Simulation summary

gas-phase protolysis Co(tmeda)Cl2 + HN(CH3)2 → Co(N(CH3)2)(tmeda)Cl + HCl, tmeda: tetramethylethylenediamine / ωB97X-D3(BJ) / R_Co–Cl (reacting bond in reactant 1): 2.21 angstrom / Mayer's bond order for the reacting cobalt-chlorine bond in the first-listed reactant: 0.85 / Hirshfeld charge of Co in the first reactant: 0.26 e / separation between the H and N atoms of the second reactant's reacting bond: 1.01 angstrom / Mayer bond index for the H-N bond that reacts in the second reactant: 0.98